Calculated properties

With PBEsol, we obtain for W on Al's site in wurtzite AlN (space group P63mc) (charge +3) a W–N distance to the 3 nearest N neighbors of 1.88 angstrom, a W–N bond-stretching force constant (3 nearest N neighbours) of 24.8 eV/Å², a d(W–N) for the 4th nearest N atom of 1.88 angstrom and a spring constant along the line from tungsten to the 4th closest nitrogen atom of 23.2 eV/Å².